| Crystal | Space group | System | Functional | Remark | Overall reaction energy per atom removed [eV] |
|---|---|---|---|---|---|
| β-ZrF4 (100) surface | - | reaction Zr* + 4 F* + CH3COOH(g) → Zr vacancy + ZrF3(CH3COO)(g) + HF(g) at a top Zr atom (originally bonded to 6 F), A = 1.54 nm² per surface cell | rev-vdW-DF2//r2SCAN+rVV10 | r2SCAN+rVV10 missed its lab check on which materials etch | 2.73 |
| SnF4 (001) surface | - | reaction Sn* + 4 F* + 4 CH3SH(g) → Sn vacancy + Sn(SCH3)4(g) + 4 HF(g) at a top Sn atom (originally bonded to 6 F), A = 1.65 nm² per surface cell | rev-vdW-DF2//r2SCAN+rVV10 | r2SCAN+rVV10 missed its lab check on which materials etch | 2.55 |
| CdF2(111) | - | reaction Cd* + 2 F* + 2 CH3OH(g) → Cd vacancy + Cd(OCH3)2(g) + 2 HF(g) at a top Cd atom (originally bonded to 7 F), 1.50 nm² cell | RPBE//r2SCAN+rVV10 | r2SCAN+rVV10 missed its lab check on which materials etch | 3.30 |
| bulk CuCl | F-43m | etch reaction CuCl(s) + N2H4(g) → CuCl(N2H4)(g) | rev-vdW-DF2//r2SCAN+rVV10 | only r2SCAN+rVV10 has a lab check's verdict | 0.34 |